DFT results

When solid Mn(C5H5)(C3H2F2)(CO)2 (C3H2F2 has SMILES C=C=C(F)F) (molecular solid, space group: P-1, formula units per primitive cell: 2) is calculated with rev-vdW-DF2, the average Mn-C bond distance is 2.044 angstrom, the closest intermolecular F···H contact is 2.37 angstrom, the closest intermolecular F···C contact is 3.00 angstrom, the closest intermolecular O···H contact is 2.48 angstrom and the closest intermolecular Mn···F contact is 4.15 angstrom.